DFT results

The recoil ejection of Cl from the surface of initially bare cubic TaN(100), then modified (added Cl: 2.6 per nm²) (outward normal impulse on an outermost chlorine atom bound to 1 surface tantalum atom, recoil energy 4.657 eV, one trajectory in a 0.77 nm² simulation cell at 0 K) was studied in r²SCAN molecular dynamics (remark: the fragment may still share charge with the slab where its flight was stopped), where its site-projected magnetic moment of the Cl (atomic spheres) at 10.4 fs equals 0.00 μ_B, its site-projected magnetic moment of the Cl (atomic spheres) at 22.91 fs equals 0.00 μ_B, its site-projected magnetic moment of the Cl (atomic spheres) at 37.71 fs equals 0.00 μ_B, its site-projected magnetic moment of the Cl (atomic spheres) at 51.62 fs equals 0.12 μ_B and its site-projected magnetic moment of the Cl (atomic spheres) at 71.27 fs equals 0.00 μ_B.
Within r²SCAN molecular dynamics, the recoil ejection of Cl from the surface of Si(110), with one H on each top Si atom, then modified (added HCl: 0.8 per nm²) (kick along the outward normal to the Cl atom, which has 1 Cl-Si bond to the surface and lies 0.85 Å below the highest atom, 1.25 nm² cell at 0 K, one trajectory after a recoil of 5.128 eV) is found to have a site-projected magnetic moment of the Cl (atomic spheres) at 10.04 fs of 0.00 μ_B, a site-projected magnetic moment of the Cl (atomic spheres) at 21.86 fs of 0.00 μ_B, a site-projected magnetic moment of the Cl (atomic spheres) at 35.03 fs of 0.00 μ_B, a site-projected magnetic moment of the Cl (atomic spheres) at 50.43 fs of 0.00 μ_B, a site-projected magnetic moment of the Cl (atomic spheres) at 72.43 fs of 0.39 μ_B and a site-projected magnetic moment of the Cl (atomic spheres) at 96.63 fs of 0.45 μ_B.
Within r²SCAN molecular dynamics, the recoil ejection of Cl from the surface of OH-terminated a-SiO2, reconstructed, with 0.7 Cl/nm² substituted for OH (6.207 eV primary knock-on atom Cl, 0.81 Å deeper than the outermost atom, 1 Cl–Si bond to the slab, directed along the normal toward vacuum, 1.45 nm² cell, 0 K, one simulation) (remark: a learned potential made the glass) is found to have a site-projected magnetic moment of the Cl (atomic spheres) at 10.3 fs of 0.00 μ_B, a site-projected magnetic moment of the Cl (atomic spheres) at 19.3 fs of 0.00 μ_B, a site-projected magnetic moment of the Cl (atomic spheres) at 32.8 fs of 0.00 μ_B, a site-projected magnetic moment of the Cl (atomic spheres) at 49.3 fs of 0.40 μ_B, a site-projected magnetic moment of the Cl (atomic spheres) at 73.3 fs of 0.46 μ_B and a site-projected magnetic moment of the Cl (atomic spheres) at 104.8 fs of 0.53 μ_B.